* trigonal LiRhS2 [No. 164]: PBEsol (remark: without LO-TO splitting) highest phonon wavenumber at q = 0 (without LO–TO splitting) 333 cm-1
* trigonal GeIn2O6Si [No. 157]: HSE06 B0 122 GPa
* monoclinic Al3GaMg2O8 [No. 8]: LDA theoretical minimum direct band gap 4.580 eV
* monoclinic Al2Ca3GaNbO14Si2 [No. 5]: r2SCAN crystallographic density Dx 3.709 g/cm3, mean nearest-neighbor separation 1.797 Å, unit-cell parameter a 13.92 Å, b lattice parameter 8.045 Å, unit-cell parameter c 4.933 Å, lattice angle β of the conventional cell 90.38 °